Computed values

1. Cs2NiTe2 (#55), temperature: 600, bands: hse06, doping: 21: Boltzmann transport with scattering in proportion to the density of states (r2SCAN's bands fitted to HSE06's, with spin-orbit coupling) n-type Seebeck coefficient S (n = 10²¹ cm⁻³, T = 600 K, τ⁻¹ ∝ DOS) -155 uV/K, S (p-type, 10²¹ cm⁻³, 600 K, 1/τ ∝ DOS) 38 uV/K
2. BiCuO2 (#61): r2SCAN+U ρ_calc 6.97 g/cm³, ΔE vs. competing phases 94 meV atom⁻¹
3. NbTcN (#129): DFT (r2SCAN) formation enthalpy -0.9 eV per atom
4. Mg6SnO3 (#164): DFT (r2SCAN) bulk modulus K 81 GPa
5. LaZn10Al (#141): DFT (r2SCAN) formation enthalpy -0.3 eV per atom
6. Nd3Ga5O12 (#230): hybrid DFT (HSE06) (remark: 4f levels left out) calculated minimum direct energy gap 4.95 eV
7. CrVO3 (#161): r2SCAN+U formation enthalpy -2.4 eV per atom
8. (001)-oriented Ta2VRe2 surface (#63): DFT (r2SCAN) surface energy 3.2 J m-2
9. Bi2Ge3Te6 (R-3m): r2SCAN+rVV10 bulk modulus K 37 GPa
10. Rh3PbBiS2 (R-3m): DFT (r2SCAN) (remark: the magnetic order is undecided) largest site-resolved magnetic moment 0.17 μB, saturation magnetization 0.05 T, unsigned degree of spin polarisation at EF 13 %
11. KBiTi2O6 (#146): DFT (r2SCAN) ρ_calc 5.90 g/cm³, crystal binding energy relative to isolated atoms 5.60 eV per atom; vs observed: K0.5Bi0.5TiO3 (alloy, tetragonal, P4mm): density = 5.77 g/cm³ (ceramic, 298 K, X-ray density, powder XRD Rietveld)
12. ZnAlSbSe (Pmn21), (010) surface: r2SCAN+rVV10 IP 4.8 eV
13. Al2Mo3O12 (#60): DFT (r2SCAN) ρ_calc 3.42 g/cm³, ΔE vs. competing phases -28 meV atom⁻¹, crystal binding energy relative to isolated atoms 5.88 eV per atom
14. (111)-oriented SrNbO3 surface (#62): DFT (r2SCAN) surface energy 1.5 J m-2
15. (710)-oriented Sr3La4C14 surface (#71): DFT (r2SCAN) WF 2.3 eV
16. CaPt6O8 (Pm-3), (100) surface: DFT (r2SCAN) WF 3.6 eV